{"formula": "InGaZnO4 (amorphous, bare surface)", "case": "Si atom (bonded to 3 H and N, and to O of the surface) of intact adsorbed trisilylamine, adsorbed at a surface density of 0.86 × 10¹⁴ per cm²", "xc": "PBEsol ΔSCF on r2SCAN+rVV10 geometries", "remark": "its lab check passed, but had no case like this; one small patch, and a learned potential made the glass; at best metastable, as a reacted form is lower", "core-level Si 2p3/2 binding energy (from the vacuum level of the adsorbate-free surface, calibrated to one measured line) [eV]": 106.61}
{"formula": "Al2O3(0001) (α phase, clean surface)", "case": "Si atom (in C3H9Si; bonded to 3 C, and to O of the surface) of the adsorbed product of the step SiMe3Cl → SiMe3* + Cl*, adsorbed at a surface density of 0.73 × 10¹⁴ per cm²", "xc": "r2SCAN ΔSCF on r2SCAN+rVV10 geometries", "remark": "its lab check passed, but had no case like this; the product may have lower forms", "core-level Si 2p3/2 binding energy (from the vacuum level of the adsorbate-free surface, calibrated to one measured line) [eV]": 105.92}
{"formula": "dimerized Si(100) (2×1) with a monolayer of F, one on each dimer atom", "case": "surface Si atom (bonded to F and 2 Si, and to F of the adsorbate; 1.4 Å below the adsorbate-free surface's top heavy atom; one of 2 alike) beside reacted XeF2 (split into Xe (with no bond to the surface) and 2 × F (on Si)), adsorbed at a surface density of 0.85 × 10¹⁴ per cm²", "xc": "r2SCAN ΔSCF on r2SCAN+rVV10 geometries", "remark": "its lab check passed, but had no case like this; other products may be lower", "core-level Si 2p3/2 binding energy (from the vacuum level of the adsorbate-free surface, calibrated to one measured line) [eV]": 107.76, "core-level Si 2p3/2 binding-energy shift (relative to the substrate's own line) [eV]": 2.22, "initial-state part of the Si 2p3/2 shift (relative to the substrate's own line) [eV]": 1.27, "final-state (screening) part of the Si 2p3/2 shift (relative to the substrate's own line) [eV]": 0.95}
{"formula": "pristine (010) facet of Pnma NiSi (smallest lattice constant b)", "case": "surface Si atom (bonded to 4 Ni and Si, and to W of the adsorbate; 0.1 Å above the adsorbate-free surface's top heavy atom) beside reacted WF6 (split into F5W (on Si) and F (on Si)), adsorbed at a surface density of 0.89 × 10¹⁴ per cm²", "xc": "PBEsol ΔSCF on r2SCAN+rVV10 geometries", "remark": "its lab check passed, but had no case like this; the thin slab distorts; the surface is metastable, as it has a lower form; other products may be lower", "core-level Si 2p3/2 binding energy (from the Fermi level, calibrated to one measured line) [eV]": 99.15, "core-level Si 2p3/2 binding-energy shift (relative to the substrate's own line) [eV]": -0.61}
{"formula": "dried amorphous SiO2, with strained, exposed Si and 1.4 free OH per nm²", "case": "surface Si atom (bonded to 3 O, and to C of the adsorbate; 1.2 Å below the adsorbate-free surface's top heavy atom) beside reacted 3-hexyne (inserted into a surface Si-O bond), coverage 0.69 per nm²", "xc": "PBEsol ΔSCF on r2SCAN+rVV10 geometries", "remark": "its lab check passed, but had no case like this; one small patch, and a learned potential made the glass; the surface is metastable, as it has a lower form; other products may be lower", "core-level Si 2p3/2 binding energy (from the vacuum level of the adsorbate-free surface, calibrated to one measured line) [eV]": 107.89, "core-level Si 2p3/2 binding-energy shift (relative to the substrate's own line) [eV]": -0.68}
{"formula": "amorphous Si3N4 with 4.3 NH2 and 4.3 NH per nm²", "case": "surface Si atom (bonded to 4 N; 3.5 Å below the adsorbate-free surface's top heavy atom) beside reacted InMe3 (split into C2H6In (on N) and CH3 (on Si)), coverage 0.86 per nm²", "xc": "HSE06 ΔSCF on r2SCAN+rVV10 geometries", "remark": "its lab check passed, but had no case like this; one small patch, and a learned potential made the glass; the surface is metastable, as it has a lower form; other products may be lower", "core-level Si 2p3/2 binding energy (from the vacuum level of the adsorbate-free surface, calibrated to one measured line) [eV]": 105.26, "core-level Si 2p3/2 binding-energy shift (relative to the substrate's own line) [eV]": -0.01}
{"formula": "bare C54-phase TiSi2(001)", "case": "surface Si atom (bonded to 2 Si and 4 Ti, and to C of the adsorbate; 0.2 Å above the adsorbate-free surface's top heavy atom) beside reacted InMe3 (split into C2H6In (on Si and Ti) and CH3 (on Si)), adsorbed at a surface density of 0.64 × 10¹⁴ per cm²", "xc": "RPBE ΔSCF on r2SCAN+rVV10 geometries", "remark": "its lab check passed, but had no case like this; the thin slab distorts; the surface is metastable, as it has a lower form; other products may be lower", "core-level Si 2p3/2 binding energy (from the Fermi level, calibrated to one measured line) [eV]": 99.42, "core-level Si 2p3/2 binding-energy shift (relative to the substrate's own line) [eV]": 0.34}
{"formula": "clean Si-Co-Si trilayer-terminated CoSi2(111)", "case": "surface Si atom (bonded to 3 Co and 3 Si, and to O of the adsorbate; 0.1 Å below the adsorbate-free surface's top heavy atom) beside intact adsorbed MeOH, adsorbed at a surface density of 0.91 × 10¹⁴ per cm²", "xc": "PBEsol ΔSCF on r2SCAN+rVV10 geometries", "remark": "its lab check passed, but had no case like this", "core-level Si 2p3/2 binding energy (from the Fermi level, calibrated to one measured line) [eV]": 99.76, "core-level Si 2p3/2 binding-energy shift (relative to the substrate's own line) [eV]": 0.19}